* Heusler Fe₂GeV: r2SCAN net magnetization 0.0 μB per atom
* Mn7Fe (space group Fm-3m): r2SCAN net magnetization 1.4 μB per atom
* Co4MnS8 (space group C2/m): r2SCAN net magnetization 0.3 μB per atom
* NbS₂ (space group P6̄m2, no. 187): r2SCAN+rVV10 net magnetization 0.3 μB per atom
* LiUTiS4 (space group Imma): r2SCAN net magnetization 0.4 μB per atom
* GeKNpO₅ (space group C2/c, no. 15): r2SCAN net magnetization 0.0 μB per atom
* K₂O₇Pu₂ (space group C2/c, no. 15): r2SCAN net magnetization 0.4 μB per atom
* LiRbSe₅U₂ (space group I4/mcm, no. 140): r2SCAN+rVV10 net magnetization 0.4 μB per atom
* NaEuTi2O6 (space group Pmn21): r2SCAN net magnetization 0.6 μB per atom
* Cu₃FeO₁₆P₄ (space group Pm, no. 6): r2SCAN+U net magnetization 0.2 μB per atom
* CeCl₆K₂Tl (space group P2₁/c, no. 14): r2SCAN+U net magnetization 0.1 μB per atom
* Pa₃Rb₃S₈U (space group R3̄m, no. 166): r2SCAN+rVV10 net magnetization 0.5 μB per atom